Calculated properties

hybrid DFT (HSE06) predicts that the Ge_Al defect (site 1 of 4) in trigonal intermetallic Mg3LaAl8 [No. 156] (12.5% Ge doping) has a D(E) averaged from about 0.4 eV below to about 0.4 eV above EF of 0.363 states/eV per atom.

DFT (LDA) predicts that the In_Ga defect (8-fold site) in rhombohedral intermetallic MgNi4Ga3 [No. 166] (1 out of 12) (remark: doubtful: it includes the strain energy of another functional's geometry) has a substitution energy E_sub of 0.99 eV.

r2SCAN+SOC predicts that the Ag_Pd defect in hexagonal intermetallic Pd2Sn3 [No. 194] (1 out of 12) (remark: doubtful: it includes the strain energy of another functional's geometry) has a substitution energy E_sub of 1.36 eV.

DFT (r2SCAN) predicts that the Li_Zn defect (site 1 of 2) in monoclinic magnesium cadmium zinc telluride Mg3CdZn2Te6 [No. 8] (25% Li doping) has a lattice constant a of 19.85 angstrom, a lattice parameter b of 4.495 angstrom, a c-axis lattice parameter of 8.939 angstrom, an average nearest-neighbor distance at the 4-coordinate dopant site of 2.753 angstrom and a per-atom volume change ΔV/V0 of 0.392 %.

DFT (r2SCAN) gives rhombohedral yttrium scandium indium nitride Y2Sc2In3N7 [No. 160] a computed largest gap near EF of 1.522 eV and a computed electronic gap between occupied and empty levels of 1.522 eV.

SOGGA gives the Au_Hg defect in monoclinic Cu2HgGeSe2Te2 [No. 5] (1 out of 4) (remark: doubtful: it includes the strain energy of another functional's geometry) a substitution energy E_sub of 0.48 eV.

hybrid DFT (HSE06) gives the Ga_Ge defect (site 2 of 2) in monoclinic Ge2Si3C3 [No. 6] (1 out of 8) a substitution energy E_sub of -1.42 eV.

DFT (r2SCAN) gives Ni5Cu7 [P3m1] (remark: doubtful: it includes the strain energy of another functional's geometry) an E_form of 0.03 eV per atom.

PET-OMat-S (machine-learned potential) gives the Be_Pd defect in MoSi2-type Ti2Pd [No. 139] (1 out of 9) a substitution energy E_sub of 1.40 eV.

r2SCAN+rVV10 gives a nanosheet of orthorhombic silver sulfide AgS2 [No. 69] (1 layer thick) a computed E_gap of 0.65 eV.

hybrid DFT (HSE06) predicts that the P_Sb defect (site 1 of 2) in tetragonal zirconium titanium nickel antimonide Zr2TiNi4Sb4 [No. 121] (1 out of 12) has a computed largest gap near EF of 0.762 eV and a computed electronic gap between occupied and empty levels of 0.762 eV.

DFT (PBEsol) gives the (010) surface of Ti6CoCu5 [Cmm2] (19.4 Å film) a D(E) averaged from about 0.2 eV below to about 0.2 eV above EF of 0.691 states/eV per atom.

DFT (r2SCAN) predicts that the Zn_Pd defect in tetragonal intermetallic MgPd2Cu [No. 123] (1 out of 16) has a substitution energy E_sub of 0.34 eV.

DFT (PBEsol) predicts that the Pb_Ga defect (site 3 of 6) in monoclinic Ga6AlP3As4 [No. 8] (1 out of 18) has a substitution energy E_sub of 1.92 eV.

DFT (LDA) gives the neutral Co_Cu defect in cubic intermetallic ScCoCuSn [No. 216] (32 atoms per supercell) a total spin magnetic moment of the cell of 0.003 μ_B and a largest atomic spin magnetic moment of 0.001 μ_B.

PBEsol+DMFT predicts that cubic intermetallic TiFe2Al (110) [No. 225] (4.1 Å thin film) has a computed E_gap of 0.00 eV.

DFT (r2SCAN) gives the neutral Sb_Sc defect (next to 3 S and 3 Sb) in hexagonal Sc4SbS3 [No. 194] (48-atom cell, chemical potentials of the pure elements) (remark: doubtful) a ΔEf of 3.41 eV.

hybrid DFT (HSE06) gives a neutral Ni vacancy (next to 7 Fe, 4 Ni and 1 Si) in Fe5Ni6Si [C2/m] (24-atom cell) a D(E) averaged from about 0.4 eV below to about 0.4 eV above EF of 0.324 states/eV per atom, a spin polarization near the Fermi level of -32.88 %, a total spin magnetic moment of the cell of 37.12 μ_B and a largest atomic spin magnetic moment of 3.294 μ_B.

DFT (r2SCAN) predicts that tetragonal intermetallic CrPd9Au2 [No. 123] (remark: not the ground state) has a D(E) averaged from about 0.4 eV below to about 0.4 eV above EF of 1.142 states/eV per atom, a spin polarization near the Fermi level of 19.04 % and a largest atomic spin magnetic moment of 3.296 μ_B.

DFT (PBEsol) predicts that orthorhombic intermetallic Ru3RhAl8 [No. 71] (remark: doubtful: it relaxed to a cell whose proportions differ from the given one's by over 8%) has a D(E) averaged from about 0.4 eV below to about 0.4 eV above EF of 0.337 states/eV per atom and an enthalpy of mixing ΔH_mix from the I4/mmm end members RuAl2 and RhAl2 of 14.96 meV/atom.

DFT (r2SCAN) gives tetragonal strontium yttrium copper oxide Sr2YCu3O6 (101) [No. 123] (10.7 Å thin film) a vacuum work function of 3.51 eV.

DFT (r2SCAN) predicts that B substituting for C in MgHf2C [R3m] (1 in 7) has a lattice constant a of 3.291 angstrom, a c-axis lattice parameter of 23.58 angstrom, an average nearest-neighbor distance at the 6-coordinate dopant site of 2.306 angstrom and a per-atom volume change ΔV/V0 of 1.088 %.

DFT (PBEsol) gives the S_Se defect (5-fold site) in cubic calcium yttrium selenide CaY6Se8 [No. 225] (6.25% S doping) (remark: doubtful) a D(E) averaged from about 0.4 eV below to about 0.4 eV above EF of 0.333 states/eV per atom.

DFT (r2SCAN) predicts that RbLiSnBr3Cl3 [P1] has an average electron effective mass of 0.92 mₑ.

HSE12s gives monoclinic intermetallic Ag7Cu2 (100) [No. 12] (8.6 Å thin film) a computed E_gap of 0.00 eV.

DFT (PBEsol) gives trigonal intermetallic La6Ag2Zn [No. 164] a D(E) averaged from about 0.2 eV below to about 0.2 eV above EF of 1.147 states/eV per atom, a shear modulus (VRH average) of 13.73 GPa, a polycrystalline Young's modulus (Hill) of 37.21 GPa, an elastic constant C11 of 64.61 GPa, an elastic constant C12 of 42.04 GPa and an elastic constant C13 of 24.85 GPa.

SCAN+rVV10 gives rhombohedral In4P3Sb (11-20) [No. 160] (6.4 Å thin film) an electron affinity of 4.51 eV.

DFT (r2SCAN) gives the Bi_Ge defect (next to 3 Ge and 1 Si) in monoclinic GeSi3 [No. 6] (1 out of 8) a substitution energy E_sub of 1.65 eV.

DFT (PBEsol) predicts that tetragonal SrAg2GeSi (100) [No. 107] (8.7 Å thin film) has a surface energy σ of 1.05 J m-2.

DFT (r2SCAN) gives tetragonal intermetallic AgCu9 (101) [No. 123] (10.2 Å thin film) a D(E) averaged from about 0.2 eV below to about 0.2 eV above EF of 0.311 states/eV per atom.

DFT (PBEsol) gives a film, in (010) orientation, of rubidium nickel sulfide Rb2NiS2 (slab thickness of about 11 Å, surface indexed in the ordered cell) a computed E_gap of 0.00 eV.

hybrid DFT (HSE06) gives the neutral V_Zn defect (site 4 of 4) in rhombohedral magnesium zinc selenide Mg3Zn4Se7 [No. 160] (42 atoms per supercell) a computed electronic gap between occupied and empty levels of 0.000 eV.